Q: What does DFT-r2SCAN give for chalcopyrite MgSiN2 (remark: signs depend on the cell's orientation)?
A: The second-order NLO tensor element d14 is 0.62 pm/V.

Q: What does DFT-r2SCAN give for CuAlSeS [Cc] (remark: signs depend on the cell's orientation)?
A: The second-order NLO tensor element d13 is -3.96 pm/V, the second-order NLO tensor element d12 is -3.19 pm/V, the second-order NLO tensor element d32 is -2.43 pm/V, the second-order NLO tensor element d31 is 2.33 pm/V, the second-order NLO tensor element d11 is -1.09 pm/V and the second-order NLO tensor element d33 is -0.31 pm/V.

Q: What does DFT-r2SCAN give for CuAl3P2Se2 [P-4m2] (remark: signs depend on the cell's orientation)?
A: The second-order NLO tensor element d31 is 3.98 pm/V.

Task: estimate the DFT-r2SCAN result for Cu2SiS3 [Cmc2_1] (remark: signs depend on the cell's orientation).
Answer: second-order NLO tensor element d33 -0.61 pm/V

Q: What does DFT-r2SCAN give for InAlN2 [Pna2_1] (remark: signs depend on the cell's orientation)?
A: The second-order NLO tensor element d33 is -0.11 pm/V.

Task: estimate the DFT-r2SCAN result for β-NaAlO2 (remark: signs depend on the cell's orientation).
Answer: second-order NLO tensor element d32 0.15 pm/V